{"compound": "CsGaP", "space_group": "Immm", "system": "(013) slab", "method": "r²SCAN+rVV10", "work function [eV]": 2.96}
{"compound": "Hf7N", "space_group": "R-3", "system": "(02-21) surface", "method": "r²SCAN", "work function [eV]": 3.35}